Calculations on BiBO$_{3}$ (space group P2$_{1}$/c, No. 14) with DFT-HSE06 yield a shortest distance between two atoms of 1.373 Å.
With DFT-r2SCAN, we obtain for Y$_{5}$HfN$_{6}$ (yttrium hafnium nitride) (space group C2/m, No. 12) a shortest distance between two atoms of 2.298 Å.
Calculations on CaInO$_{2}$Cl (space group C2/m, No. 12) with DFT-HSE06 yield a shortest distance between two atoms of 2.053 Å.
With DFT-r2SCAN, we obtain for ordered Ta$_{0.5}$Nb$_{0.5}$NiAl$_{2}$ (space group Cm, No. 8) a shortest distance between two atoms of 2.605 Å.